First-principles data

r2SCAN+U run on SrZnCoF6 (P-31c) finished: Zn 3d PDOS per atom integrated over occupied states = 10, mean energy of the filled zinc 3d states measured from the valence band edge = -4.04 eV, Co 3d PDOS per atom integrated over occupied states = 7.1, mean energy of the filled cobalt 3d states measured from the valence band edge = -2.05 eV, F 2p PDOS per atom integrated over occupied states = 5.8, mean energy of the filled fluorine 2p states measured from the valence band edge = -3.81 eV
r²SCAN run on SrIn2Ga (Amm2) finished: Ga 4p PDOS per atom integrated over occupied states = 2.2, centre of gravity of the occupied Ga 4p states with respect to the Fermi energy = -2.84 eV
r²SCAN run on NaLiY2F8 (Cmcm) finished: Y 4d PDOS per atom integrated over occupied states = 0.9, mean energy of the filled yttrium 4d states measured from the valence band edge = -2.02 eV, F 2p PDOS per atom integrated over occupied states = 5.6, mean energy of the filled fluorine 2p states measured from the valence band edge = -1.19 eV
r2SCAN+U run on Co3 Fe4 O24 P6 (P-1) finished: Co 3d PDOS per atom integrated over occupied states = 7.2, mean energy of the filled cobalt 3d states measured from the valence band edge = -2.38 eV, Fe 3d PDOS per atom integrated over occupied states = 5.6, mean energy of the filled iron 3d states measured from the valence band edge = -6.32 eV, P 3p PDOS per atom integrated over occupied states = 1.0, mean energy of the filled phosphorus 3p states measured from the valence band edge = -5.76 eV
r²SCAN run on Au3 Mg2 Sr1 (Cmcm) finished: Au 5d PDOS per atom integrated over occupied states = 9.8, centre of gravity of the occupied Au 5d states with respect to the Fermi energy = -4.73 eV
r²SCAN run on Nb3 O12 Rb1 Te2 (Pbcm) finished: Te 5p PDOS per atom integrated over occupied states = 1.8, mean energy of the filled tellurium 5p states measured from the valence band edge = -3.99 eV, O 2p PDOS per atom integrated over occupied states = 4.9, mean energy of the filled oxygen 2p states measured from the valence band edge = -2.28 eV
r²SCAN run on Ge1 Na1 O5 Te1 (C2/c) finished: Te 5p PDOS per atom integrated over occupied states = 1.4, centre of gravity of the occupied Te 5p states with respect to the Fermi energy = -7.65 eV, O 2p PDOS per atom integrated over occupied states = 4.9, centre of gravity of the occupied O 2p states with respect to the Fermi energy = -4.60 eV
r2SCAN+rVV10 run on Sn3Se2S2 (C2/m) finished: Sn 5s PDOS per atom integrated over occupied states = 1.6, mean energy of the filled tin 5s states measured from the valence band edge = -5.97 eV, Sn 5p PDOS per atom integrated over occupied states = 1.8, Se 4p PDOS per atom integrated over occupied states = 4.5, mean energy of the filled selenium 4p states measured from the valence band edge = -2.51 eV, S 3p PDOS per atom integrated over occupied states = 4.6
r²SCAN run on Bi2 Ge1 O5 (Cmc21) finished: Ge 4p PDOS per atom integrated over occupied states = 1.0, mean energy of the filled germanium 4p states measured from the valence band edge = -4.46 eV, O 2p PDOS per atom integrated over occupied states = 5.0, mean energy of the filled oxygen 2p states measured from the valence band edge = -2.56 eV
r²SCAN run on Cr1 Mg1 N4 Sr2 (Pmmn) finished: Cr 3d PDOS per atom integrated over occupied states = 4.2, mean energy of the filled chromium 3d states measured from the valence band edge = -3.58 eV, N 2p PDOS per atom integrated over occupied states = 4.4, mean energy of the filled nitrogen 2p states measured from the valence band edge = -2.33 eV
r²SCAN run on Pd1 Sn3 Y1 (I4mm) finished: Sn 5p PDOS per atom integrated over occupied states = 2.7, centre of gravity of the occupied Sn 5p states with respect to the Fermi energy = -3.52 eV
r2SCAN+rVV10 run on Ag1 Mn1 Na1 Te3 (P21/m) finished: Te 5p PDOS per atom integrated over occupied states = 4.6, centre of gravity of the occupied Te 5p states with respect to the Fermi energy = -2.64 eV
r²SCAN run on RbCu4P2 (R-3m) finished: Rb 4p PDOS per atom integrated over occupied states = 6.0, centre of gravity of the occupied Rb 4p states with respect to the Fermi energy = -12.20 eV, Cu 3d PDOS per atom integrated over occupied states = 9.7, centre of gravity of the occupied Cu 3d states with respect to the Fermi energy = -3.08 eV, P 3p PDOS per atom integrated over occupied states = 4.3, centre of gravity of the occupied P 3p states with respect to the Fermi energy = -3.56 eV
r2SCAN+rVV10 run on Ir1 Rh1 Si2 Sr2 (P-4m2) finished: Rh 4d PDOS per atom integrated over occupied states = 8.5, centre of gravity of the occupied Rh 4d states with respect to the Fermi energy = -3.28 eV, Ir 5d PDOS per atom integrated over occupied states = 8.2, centre of gravity of the occupied Ir 5d states with respect to the Fermi energy = -3.51 eV, Si 3p PDOS per atom integrated over occupied states = 3.1, centre of gravity of the occupied Si 3p states with respect to the Fermi energy = -3.33 eV
r2SCAN+U+rVV10 run on Br6 Li2 Na1 Ti1 (P1) finished: Ti 3d PDOS per atom integrated over occupied states = 2.4, mean energy of the filled titanium 3d states measured from the valence band edge = -2.13 eV, Br 4p PDOS per atom integrated over occupied states = 5.6, mean energy of the filled bromine 4p states measured from the valence band edge = -2.40 eV
r²SCAN run on Al8 La3 Pt3 (C2/m) finished: Al 3p PDOS per atom integrated over occupied states = 2.1, centre of gravity of the occupied Al 3p states with respect to the Fermi energy = -3.24 eV